Computed values

r²SCAN predicts that Al-site Ba in 2H-aluminum nitride (charge state -1) has a barium–nitrogen distance for the 3 closest nitrogen neighbors of 2.39 angstrom, a force constant k of the Ba–N stretch (3 nearest N atoms) of 8.2 eV/Å², an interatomic distance r(Ba–N) to the 4th closest N atom of 2.48 angstrom and a spring constant along the line from barium to the 4th closest nitrogen atom of 6.5 eV/Å².